{"formula": "Mo2O8TiV", "sg": "Pmmm, No. 47", "xc": "LDA", "remark": "doubtful: the cells may be in different spin or electronic states, so their differences needn't come from the stated change", "density of states within about 0.4 eV of the Fermi level [states/eV per atom]": 0.628}
{"formula": "AgAl6Hf4Zn", "sg": "C2/m, No. 12", "case": "+4.5% [010]/[100] shear strain", "xc": "LAK", "density of states within about 0.4 eV of the Fermi level [states/eV per atom]": 0.495}
{"formula": "Hf2N7Zr5", "sg": "C2/m, No. 12", "xc": "LDA", "density of states within about 0.4 eV of the Fermi level [states/eV per atom]": 0.314}
{"formula": "NiAs-type CrSb", "sg": "P6_3/mmc, No. 194", "case": "NSP calculation", "xc": "LDA", "density of states within about 0.4 eV of the Fermi level [states/eV per atom]": 1.307}
{"formula": "Bi2In3Sb", "sg": "Pmm2, No. 25", "xc": "PBE", "remark": "doubtful", "density of states within about 0.4 eV of the Fermi level [states/eV per atom]": 0.285}
{"formula": "Cu2FeSe4Sn", "sg": "Fmm2, No. 42", "case": "(100) in-plane biaxial strain of -1.6%", "xc": "PBEsol", "density of states within about 0.4 eV of the Fermi level [states/eV per atom]": 0.418, "largest spin moment on one atom [μB]": 3.023}
{"formula": "Ta3WMo4N4", "sg": "P4mm", "case": "-0.75% biaxial strain in the (001) plane", "xc": "PBEsol", "density of states within about 0.4 eV of the Fermi level [states/eV per atom]": 0.312, "energy relative to the unstrained cell [meV/atom]": 2.854, "mean in-plane stress, positive in tension [GPa]": -4.997}
{"formula": "AlBN3Y", "sg": "P-3m1, No. 164", "xc": "rVV10", "density of states within about 0.4 eV of the Fermi level [states/eV per atom]": 0.285}